{"formula": "D022-TiNi3", "xc": "TM", "mean density of states in a window of roughly ±0.2 eV centred on EF [states/eV per atom]": 0.787, "average Fermi velocity [10⁵ m/s]": 2.231}
{"formula": "Co1 Fe3 Mn1", "sg": "Cm, #8", "case": "(010)-oriented surface, t_film = 7.9 Å", "xc": "PBEsol", "mean density of states in a window of roughly ±0.2 eV centred on EF [states/eV per atom]": 1.265, "spin polarisation near the Fermi level [%]": 13.27, "maximum atom-resolved spin moment [μ_B]": 2.484}
{"formula": "Au2 Ca1 Mg1", "case": "(10-10) thin film, ≈9-Å-thick layer with the outermost Au substituted by Pd, indices in the ordered crystal's lattice basis", "xc": "LDA", "remark": "doubtful", "mean density of states in a window of roughly ±0.2 eV centred on EF [states/eV per atom]": 0.386}
{"formula": "Nb1 W2", "sg": "Cmmm, #65", "case": "(100)-oriented surface, t_film = 9.5 Å", "xc": "SOGGA", "mean density of states in a window of roughly ±0.2 eV centred on EF [states/eV per atom]": 0.878}
{"formula": "Sc4Au2CuGa", "sg": "R-3m", "xc": "HSE12s", "mean density of states in a window of roughly ±0.2 eV centred on EF [states/eV per atom]": 0.481}
{"formula": "Hf6 Pt1 Se2", "sg": "P-62m, #189", "case": "(10-10)-oriented surface, t_film = 6.4 Å", "xc": "HSE06", "mean density of states in a window of roughly ±0.2 eV centred on EF [states/eV per atom]": 0.757}
{"formula": "Ag1 Pt8", "sg": "P-31m, #162", "case": "(0001)-oriented surface, t_film = 20.4 Å", "xc": "r²SCAN", "mean density of states in a window of roughly ±0.2 eV centred on EF [states/eV per atom]": 1.450}
{"formula": "Cu5 Ni1", "sg": "Amm2, #38", "case": "(010)-oriented surface, t_film = 3.8 Å", "xc": "r²SCAN", "mean density of states in a window of roughly ±0.2 eV centred on EF [states/eV per atom]": 0.414, "spin polarisation near the Fermi level [%]": -13.74, "maximum atom-resolved spin moment [μ_B]": 0.648}
{"formula": "Co1 Rh1 Sn1 Ti1", "sg": "F-43m, #216", "case": "(110)-oriented surface, t_film = 6.5 Å", "xc": "r²SCAN", "remark": "not the ground state", "mean density of states in a window of roughly ±0.2 eV centred on EF [states/eV per atom]": 0.519, "spin polarisation near the Fermi level [%]": 13.23}
{"formula": "Pd7 Ti1", "sg": "I4/mmm, #139", "case": "(100)-oriented surface, t_film = 3.9 Å", "xc": "PBEsol", "mean density of states in a window of roughly ±0.2 eV centred on EF [states/eV per atom]": 1.010}
{"formula": "Ga1 Mg2", "sg": "R32, #155", "case": "(10-10)-oriented surface, t_film = 9.2 Å", "xc": "HSE06", "mean density of states in a window of roughly ±0.2 eV centred on EF [states/eV per atom]": 0.337}
{"formula": "Ag3 Cu1", "case": "(0001) thin film, ≈9-Å-thick layer", "xc": "TM", "mean density of states in a window of roughly ±0.2 eV centred on EF [states/eV per atom]": 0.228}
{"formula": "Ni1 Sb1 Sn1", "sg": "R-3m, #166", "case": "(0001)-oriented surface, t_film = 7.0 Å", "xc": "r²SCAN+rVV10", "mean density of states in a window of roughly ±0.2 eV centred on EF [states/eV per atom]": 0.646}
{"formula": "Cu5 Rh2", "sg": "C2/c, #15", "case": "(110)-oriented surface, t_film = 8.3 Å", "xc": "HSE06", "mean density of states in a window of roughly ±0.2 eV centred on EF [states/eV per atom]": 0.386}
{"formula": "gamma′-TiCo3", "case": "(311)-oriented surface, t_film = 5.3 Å", "xc": "PBEsol", "mean density of states in a window of roughly ±0.2 eV centred on EF [states/eV per atom]": 1.298, "spin polarisation near the Fermi level [%]": -59.81, "maximum atom-resolved spin moment [μ_B]": 1.481}
{"formula": "L21 Zr2TiAl", "case": "(110)-oriented surface, t_film = 9.5 Å", "xc": "LDA", "mean density of states in a window of roughly ±0.2 eV centred on EF [states/eV per atom]": 1.725, "spin polarisation near the Fermi level [%]": 1.61, "maximum atom-resolved spin moment [μ_B]": 0.668}